DFT results

According to GGA-PBEsol, Pt3Ru4 (No. 139) has an elastic constant C33 of 493.5 GPa, an elastic constant C44 of 165.9 GPa, a Poisson's ratio (Hill average) of 0.273, a longitudinal speed of sound in a polycrystal of 5.683 km/s, a transverse speed of sound in a polycrystal of 3.177 km/s and an elastic Debye temperature of 436.3 K.
At the HSE06 hybrid DFT level, a (100) film of BaFeSi3 (about 8 Å thick (on the ordered crystal's own axes)) (remark: doubtful) shows a work function of 3.22 eV.